[r2SCAN+U] KCoO₂ (P2₁2₁2₁): total magnetic moment per atom = 0.00 Bohr magnetons per atom
[r2SCAN] FeVO3 (Pnma): total magnetic moment per atom = 0.00 Bohr magnetons per atom [experimental value: FeVO3 (phase not stated): saturation moment per atom = 0.03 μB (4.2 K, at 11 kG, weak net moment, vibrating coil magnetometer)]
[r2SCAN] Zr₂Ni₂H (Pm): total magnetic moment per atom = 0.00 Bohr magnetons per atom
[r2SCAN] U (Cmcm): total magnetic moment per atom = 0.00 Bohr magnetons per atom
[r2SCAN+rVV10] Tl₅YS₄ (R3m): total magnetic moment per atom = 0.00 Bohr magnetons per atom
[r2SCAN] BeAl₂SiN₄ (Pc): total magnetic moment per atom = 0.00 Bohr magnetons per atom
[r2SCAN+U] Mn₅O₆ (C2/m): total magnetic moment per atom = 0.45 Bohr magnetons per atom
[r2SCAN] Be₇Nb₂MoN₁₀ (Cm): total magnetic moment per atom = 0.00 Bohr magnetons per atom
[r2SCAN+rVV10] K₂OsF₆ (P-3m1): total magnetic moment per atom = 0.00 Bohr magnetons per atom
[r2SCAN+rVV10] CsNa₂Au₃Bi₂ (R-3m): total magnetic moment per atom = 0.00 Bohr magnetons per atom
[r2SCAN] Ti4SnB4S (R3m): total magnetic moment per atom = 0.00 Bohr magnetons per atom
[r2SCAN] EuIrGa (Pnma): total magnetic moment per atom = 2.31 Bohr magnetons per atom
[r2SCAN] KIO₄ (I4₁/a): total magnetic moment per atom = 0.00 Bohr magnetons per atom
[PBEsol] HfNiBe (Pnma): total magnetic moment per atom = 0.00 Bohr magnetons per atom
[r2SCAN+U] MgVP₂O₇ (C2): total magnetic moment per atom = 0.00 Bohr magnetons per atom
[r2SCAN+rVV10] BiCoO₃ (R-3): total magnetic moment per atom = 0.00 Bohr magnetons per atom
[r2SCAN] gahnite (ZnAl₂O₄): total magnetic moment per atom = 0.00 Bohr magnetons per atom
[r2SCAN+U] NaFeO₃ (Fddd): total magnetic moment per atom = 0.00 Bohr magnetons per atom
[r2SCAN+D4] Ta₂Nb₃Te₁₀ (P-3m1): total magnetic moment per atom = 0.06 Bohr magnetons per atom
[r2SCAN] SrTa₂V₂O₁₁ (Cm): total magnetic moment per atom = 0.00 Bohr magnetons per atom
[r2SCAN+rVV10] Cd2SnGeAs4 (I-4): total magnetic moment per atom = 0.00 Bohr magnetons per atom
[r2SCAN] Na₂W₂Mo₂O₁₃ (Fmm2): total magnetic moment per atom = 0.00 Bohr magnetons per atom
[r2SCAN] Rb₃AlF₆ (I4/m): total magnetic moment per atom = 0.00 Bohr magnetons per atom
[r2SCAN] AgPdF₃ (Imma): total magnetic moment per atom = 0.00 Bohr magnetons per atom
[PBE] SrB₂O₄ (C2/c): total magnetic moment per atom = 0.00 Bohr magnetons per atom
[r2SCAN+U] NiMn₇O₁₂ (C2/c): total magnetic moment per atom = 1.25 Bohr magnetons per atom
[r2SCAN] LuBi (Pm-3m): total magnetic moment per atom = 0.00 Bohr magnetons per atom
[r2SCAN+rVV10] Al₂(CN₂)₃ (C2/m): total magnetic moment per atom = 0.00 Bohr magnetons per atom
[PBE] GdRhPdSn (F-43m): total magnetic moment per atom = 0.00 Bohr magnetons per atom
[r2SCAN+U] Rb2MnVF6 (P-6m2): total magnetic moment per atom = 0.00 Bohr magnetons per atom
[r2SCAN+rVV10] RbErS₂ (R-3m) (remark: 4f moments left out): total magnetic moment per atom = 0.00 Bohr magnetons per atom
[r2SCAN+rVV10] Rb₂VCl₄ (I4/mmm): total magnetic moment per atom = 0.00 Bohr magnetons per atom